Simulation summary

a-InGaZnO₄ (cooling rate 270 K/ps), In atom (bonded to 5 O; 3.67 Å from the defect) at interstitial H (charge -1; as H on metal; nearest metals Zn at 1.7 Å, In at 1.8 Å, Zn at 2.9 Å, Ga at 3.2 Å and In at 3.4 Å) by r²SCAN (remark: not checked against measurements; a learned potential made the glass; usually not the lowest form at this charge; includes a lasting rearrangement of the glass; without the cell's charged background, about 0.2 eV higher per unit of positive charge; with the core hole its sign may differ) => In 1s XPS binding energy shift (initial-state approximation) referenced to the mean of all In sites in the defect-free film -0.12 eV, In 1s binding energy shift in the initial-state approximation, relative to the same atom without the defect -0.31 eV